r2SCAN run on Al3Ni2PdY3 [No. 174] finished: ρ = 5.658 g/cm3, average nearest-neighbor distance = 2.696 Å, lattice parameter a = 7.032 Å, c-axis length = 3.917 Å, average bond length from Ni to its 6 closest atoms = 2.672 Å, average bond length from Pd to its 6 closest atoms = 2.862 Å
PBEsol run on ScGa3O6 [R3] finished: ρ = 5.701 g/cm3, average nearest-neighbor distance = 1.946 Å, lattice parameter a = 5.084 Å, c-axis length = 13.67 Å, average bond length from Sc to its 6 closest atoms = 2.108 Å, average bond length from Ga to its 6 closest atoms = 2.015 Å
PBEsol run on HfZr2W3N6 [P-6] finished: ρ = 11.91 g/cm3, average nearest-neighbor distance = 2.058 Å, lattice parameter a = 5.240 Å, c-axis length = 5.841 Å, average bond length from Hf to its 6 closest atoms = 2.233 Å, average bond length from Zr to its 6 closest atoms = 2.196 Å
PBE run on ordered Mn3Al0.5Ga0.5C [No. 225] finished: ρ = 6.753 g/cm3, average nearest-neighbor distance = 2.064 Å, lattice parameter a = 7.623 Å, average bond length from Al to its 12 closest atoms = 2.695 Å, average bond length from Ga to its 12 closest atoms = 2.695 Å
PBE run on AsBr4P3Pd4 [No. 1] finished: ρ = 5.659 g/cm3, average nearest-neighbor distance = 2.345 Å, lattice parameter a = 5.813 Å, lattice parameter b = 6.787 Å, c-axis length = 6.792 Å, average bond length from P to its 4 closest atoms = 2.364 Å
PBE run on ordered ScTa0.5Nb0.5O4 [No. 3] finished: ρ = 5.698 g/cm3, average nearest-neighbor distance = 1.961 Å, lattice parameter a = 4.842 Å, lattice parameter b = 5.755 Å, c-axis length = 5.143 Å, β (conventional cell) = 91.23 deg
PBE run on Al2GaIn2N6Sc [No. 8] finished: ρ = 5.071 g/cm3, average nearest-neighbor distance = 1.985 Å, lattice parameter a = 12.26 Å, lattice parameter b = 3.343 Å, c-axis length = 7.957 Å, β (conventional cell) = 104.5 deg
r2SCAN run on CoIrPdNi5Si8 [Pm] finished: ρ = 7.242 g/cm3, average nearest-neighbor distance = 2.285 Å, lattice parameter a = 7.817 Å, lattice parameter b = 3.288 Å, c-axis length = 7.848 Å, β (conventional cell) = 95.51 deg
PBE+D3(BJ) run on Nb5O9Se3Ta [No. 157] finished: ρ = 6.688 g/cm3, average nearest-neighbor distance = 2.151 Å, lattice parameter a = 5.294 Å, c-axis length = 10.50 Å, average bond length from Ta to its 3 closest atoms = 1.967 Å, average bond length from Nb to its 3 closest atoms = 2.112 Å
PBE run on Ni3RuSi8 [Pm-3m] finished: ρ = 5.026 g/cm3, average nearest-neighbor distance = 2.370 Å, lattice parameter a = 5.494 Å, average bond length from Ni to its 8 closest atoms = 2.365 Å, average bond length from Ru to its 8 closest atoms = 2.421 Å
LDA run on ordered Mg0.2Cd0.4Hg0.4S0.4Te0.6 [No. 8] finished: ρ = 6.341 g/cm3, average nearest-neighbor distance = 2.596 Å, lattice parameter a = 22.61 Å, lattice parameter b = 4.352 Å, c-axis length = 6.053 Å, β (conventional cell) = 105.2 deg
PBEsol run on ZrSnC2 [P-4m2] finished: ρ = 6.014 g/cm3, average nearest-neighbor distance = 2.184 Å, average bond length from Zr to its 4 closest atoms = 2.179 Å, average bond length from Sn to its 4 closest atoms = 2.199 Å